Calculated properties

1. CCaCsFO3 (#187): PBEsol lowest optical phonon frequency at Γ (imaginary shown as negative) -107.6 1/cm, average high-frequency dielectric constant 2.703, static refractive index n(0) averaged over directions 1.644, Δn (n_e − n_o) -0.119
2. ordered Hf0.75Ti0.25O2 (#12), biaxially strained by -2.4% in the (001) plane: r²SCAN+D3(BJ) lowest optical phonon frequency at Γ (imaginary shown as negative) 74.89 1/cm, average high-frequency dielectric constant 4.940, static refractive index n(0) averaged over directions 2.223